First-principles data

AgCuMgSnTe4 (space group I-4, tetragonal) was studied in MACE-MPA-0 (machine-learned potential), where its Hill shear modulus equals 12.40 GPa, its VRH Young's modulus equals 33.51 GPa, its elastic modulus C11 equals 47.75 GPa, its elastic modulus C12 equals 34.60 GPa, its elastic modulus C13 equals 31.90 GPa and its elastic modulus C33 equals 46.20 GPa.
Within r2SCAN+SOC, Ga6N3PSb2 (space group Cm, monoclinic) (remark: doubtful: it includes the strain energy of another functional's geometry) is found to have a mixing energy relative to Ga3P2Sb and Ga3N2Sb in the Cm structure of 147.4 meV/atom.